DFT results

MoW2O9 in Cmmm by vdW-DF2 (remark: doubtful: the gap is so narrow that the bands may be inverted) -> effective mass of electrons 0.23 m₀
Li2TaPO6 in R-3 by r2SCAN+rVV10 -> computed Eg 4.0 eV
BiSbTe2 in P3m1, on the lattice of BiSbSe2 by PBE+D3(BJ) -> average nearest-neighbour interatomic distance 2.966 Å, average first-shell bond length around the Te site 3.026 Å
CuNaK3Cl6 in R-3m by DFT-r2SCAN (remark: doubtful: the average over energy may be far from the value at the Fermi level itself, and can even change the other way) -> DOS spin polarization near EF -96.47 %